DFT results

an O vacancy in amorphous In-Ga-Zn oxide (In:Ga:Zn = 1:3:6) (154-atom sample no. 2) was studied in r2SCAN + transition-state theory (remark: a learned potential made the glass; not checked against measurements; corrected for the glass's own relaxation), where its log10 of the defect's diffusivity in cm²/s (at 100 °C, Fermi level at the conduction band minimum, with trapping at charge 0) equals -23.8, its log10 of the defect's diffusivity in cm²/s (at 200 °C, Fermi level at the conduction band minimum, with trapping at charge 0) equals -18.9, its log10 of the defect's diffusivity in cm²/s (at 300 °C, Fermi level at the conduction band minimum, with trapping at charge 0) equals -15.8 and its log10 of the defect's diffusivity in cm²/s (at 400 °C, Fermi level at the conduction band minimum, with trapping at charge 0) equals -13.6.
oxygen vacancy point defect in non-crystalline InGaZnO4 (168-atom supercell, sample 4) was studied in HSE06 (relaxed in HSE06) + transition-state theory with r2SCAN prefactors (remark: a learned potential made the glass; not checked against measurements), where its log10 of the defect's diffusivity in cm²/s (charge +2, at 100 °C) equals -21.3, its log10 of the defect's diffusivity in cm²/s (charge +2, at 200 °C) equals -17.0, its log10 of the defect's diffusivity in cm²/s (charge +2, at 300 °C) equals -14.2 and its log10 of the defect's diffusivity in cm²/s (charge +2, at 400 °C) equals -12.3.